Calculated properties

Within r2SCAN+rVV10, the Au(001)/wz-Al₀.₆₇Sc₀.₃₃N(0001)/Au(001) heterostructure under short-circuit conditions (8 cation planes thick, ordered alloy with zigzag chains of the rarer cation, fcc Au strained to fit the film, abrupt single-domain model, at the interface that the polarization points toward) (remark: not checked against measurements) is found to have an interfacial Al–Au contact density (Al in the film, Au in the electrode) of 9.6 per nm², a min. contact length (film Al to electrode Au) of 2.57 angstrom, an average Al–Au contact length (Al in the film, Au in the electrode) of 2.72 angstrom, an interfacial Sc–Au contact density (Sc in the film, Au in the electrode) of 9.6 per nm², a min. contact length (film Sc to electrode Au) of 2.72 angstrom and an average Sc–Au contact length (Sc in the film, Au in the electrode) of 3.09 angstrom.